PtO2(010) grown on ZnTe(110) by r2SCAN+rVV10 → work of separation 1.22 J/m², shortest distance across 1.93 Å, interface dipole 2.22 eV
ZnSiO3(110) grown on AgScO2(11-20) by r2SCAN+rVV10 → work of separation 1.50 J/m², shortest distance across 1.96 Å, interface dipole 1.27 eV
ScTaO4(110) with a PdCoO2(0001) overlayer by r2SCAN+rVV10 with HSE06 band edges (remark: this method failed a lab check: a barrier's change between two metals on one substrate) → electron barrier 2.04 eV, hole barrier 3.75 eV
NaBr(100) on KCuO2(010) by r2SCAN+rVV10 with HSE06 band edges → valence offset (film less substrate) -1.90 eV, conduction offset (film less substrate) 0.497 eV
WC(10-11) grown on SrTa2O6(100) by r2SCAN+rVV10 → shortest distance across 1.99 Å, interface dipole 0.976 eV
SrN6(113) grown on GaSb(110) by r2SCAN+rVV10 → work of separation 0.370 J/m², shortest distance across 2.16 Å, interface dipole -0.749 eV
InNbO4(110) grown on InF3(10-14) by r2SCAN+rVV10 → work of separation 2.24 J/m², shortest distance across 2.09 Å, interface dipole -2.94 eV
CoSi2(111)/WSe2 monolayer by r2SCAN+rVV10 with HSE06 band edges (remark: this method failed a lab check: a barrier's change between two contacts, against spectra) → electron barrier 1.46 eV, hole barrier 0.285 eV